Computed values

When the gas-phase dissociative electron attachment e⁻ + CH3Cl → CH3⁻ + Cl is calculated with ωB97M-V//ωB97X-D3(BJ) (remark: not checked against measurements), the thermochemical threshold energy at 0 K is 3.53 eV.
We ran CCSD(T)//ωB97X-D3(BJ) on the gas-phase dissociative ionization e⁻ + SnCl(NMe2) → Sn(NMe2)⁺ + Cl + 2 e⁻ (remark: not checked against measurements) and found that its thermochemical threshold energy at 0 K is 10.41 eV.
When the gas-phase dissociative electron attachment e⁻ + MoSCl3 → MoSCl2⁻ + Cl is calculated with PBE0-D3(BJ)//ωB97X-D3(BJ) (remark: not checked against measurements), the thermochemical threshold energy at 0 K is 0.90 eV.
When the gas-phase dissociative ionization e⁻ + InMe(AsH3) → InMe⁺ + AsH3 + 2 e⁻ is calculated with r2SCAN-D4//ωB97X-D3(BJ) (remark: not checked against measurements), the thermochemical threshold energy at 0 K is 7.39 eV.
When the gas-phase dissociative ionization e⁻ + GaMe2(OAc) → GaMe2⁺ + OAc + 2 e⁻ is calculated with PBE0-D3(BJ)//ωB97X-D3(BJ) (remark: not checked against measurements), the thermochemical threshold energy at 0 K is 10.70 eV.
We ran r2SCAN-D4//ωB97X-D3(BJ) on the gas-phase dissociative electron attachment e⁻ + Si(NEtMe)(OMe)3 → Si(NEtMe)(OMe)2 + OCH3⁻ (remark: not checked against measurements) and found that its thermochemical threshold energy at 0 K is 3.50 eV.
We ran r2SCAN-D4//ωB97X-D3(BJ) on the gas-phase dissociative ionization e⁻ + WH2 → WH + H⁺ + 2 e⁻ (remark: not checked against measurements) and found that its thermochemical threshold energy at 0 K is 16.44 eV.
When the gas-phase ion-pair formation e⁻ + nPrCHO → CH2CH2CHO⁺ (much stretched) + CH3⁻ + e⁻ (parent molecule: butanal) is calculated with B2GP-PLYP-D3(BJ)//ωB97X-D3(BJ) (remark: not checked against measurements; DFT may falsely share the charge between the ion's pieces), the thermochemical threshold energy at 0 K is 11.79 eV.
We ran r2SCAN-D4//ωB97X-D3(BJ) on dissociative ionization of gaseous MoO2H into MoO2 + H⁺ + 2 e⁻ by electron impact (remark: not checked against measurements) and found that its thermochemical threshold energy at 0 K is 16.62 eV.
We ran ωB97M-V//ωB97X-D3(BJ) on the gas-phase dissociative ionization e⁻ + Ir(acac)(C4H6) → Ir(C4H6)⁺ + acac + 2 e⁻ (acac: acetylacetonato, ligand: butadiene) (remark: not checked against measurements) and found that its thermochemical threshold energy at 0 K is 11.38 eV.
We ran ωB97M-V//ωB97X-D3(BJ) on the gas-phase dissociative ionization e⁻ + SiCpH2 → SiCpH + H⁺ + 2 e⁻ (remark: not checked against measurements) and found that its thermochemical threshold energy at 0 K is 15.49 eV.
When dissociative ionization of gaseous Bi(NH2)2 to Bi(NH2)⁺ + NH2 + 2e⁻ by electron impact is calculated with r2SCAN-D4//ωB97X-D3(BJ) (remark: not checked against measurements), the thermochemical threshold energy at 0 K is 9.25 eV.
When the gas-phase electron-impact dissociative ionization TiS + e⁻ → Ti⁺ + S + 2e⁻ is calculated with PBE0-D3(BJ)//ωB97X-D3(BJ) (remark: not checked against measurements), the thermochemical threshold energy at 0 K is 11.32 eV.
When the gas-phase ion-pair formation e⁻ + Ga(AsH3) → Ga⁻ + AsH3⁺ + e⁻ is calculated with r2SCAN-D4//ωB97X-D3(BJ) (remark: not checked against measurements; an atom's spin-orbit lowering may be too small), the thermochemical threshold energy at 0 K is 9.57 eV.
When the process e⁻ + GaH3(CO) → GaH3⁻ + CO (DEA, gas phase) is calculated with PBE0-D3(BJ)//ωB97X-D3(BJ) (remark: not checked against measurements), the thermochemical threshold energy at 0 K is 0.01 eV.
When the gas-phase dissociative electron attachment e⁻ + SiH2(iPr) → SiH(iPr)⁻ + H is calculated with ωB97M-V//ωB97X-D3(BJ) (remark: not checked against measurements), the thermochemical threshold energy at 0 K is 2.01 eV.
We ran ωB97M-V//ωB97X-D3(BJ) on the gas-phase ion-pair formation e⁻ + MoCl4(NCMe) → MoCl4⁻ + MeCN⁺ + e⁻ (NCMe: acetonitrile) (remark: not checked against measurements) and found that its thermochemical threshold energy at 0 K is 9.76 eV.
When dissociative ionization of gaseous IrCl3Br into IrCl3 + Br⁺ + 2 e⁻ by electron impact is calculated with CCSD(T)//ωB97X-D3(BJ) (remark: not checked against measurements; includes a large, rough spin-orbit shift; a ground state's spin is unsure), the thermochemical threshold energy at 0 K is 13.35 eV.
We ran PBE0-D3(BJ)//ωB97X-D3(BJ) on the reaction AlHF2(g) + e⁻ → AlF2⁺(g) + H(g) + 2e⁻ (remark: not checked against measurements) and found that its thermochemical threshold energy at 0 K is 12.23 eV.
We ran ωB97M-V//ωB97X-D3(BJ) on the reaction GaH2Br(g) + e⁻ → GaH2⁺(g) + Br(g) + 2e⁻ (remark: not checked against measurements) and found that its thermochemical threshold energy at 0 K is 10.85 eV.
When the reaction PH2Cl(g) + e⁻ → PH2⁺(g) + Cl(g) + 2e⁻ is calculated with ωB97M-V//ωB97X-D3(BJ) (remark: not checked against measurements), the thermochemical threshold energy at 0 K is 13.06 eV.
We ran B2GP-PLYP-D3(BJ)//ωB97X-D3(BJ) on the gas-phase dissociative ionization e⁻ + n-C4H10 → CH3CHCH2CH3 + H⁺ + 2 e⁻ (parent molecule: butane) (remark: this method's mean absolute error is over its lab check's limit) and found that its thermochemical threshold energy at 0 K is 17.64 eV.
We ran B2GP-PLYP-D3(BJ)//ωB97X-D3(BJ) on the gas-phase dissociative ionization e⁻ + CdMe2 → CdMe⁺ + CH3 + 2 e⁻ (remark: not checked against measurements) and found that its thermochemical threshold energy at 0 K is 9.61 eV.
When the gas-phase dissociative ionization e⁻ + NbFCl → NbF + Cl⁺ + 2 e⁻ is calculated with B2GP-PLYP-D3(BJ)//ωB97X-D3(BJ) (remark: not checked against measurements), the thermochemical threshold energy at 0 K is 18.10 eV.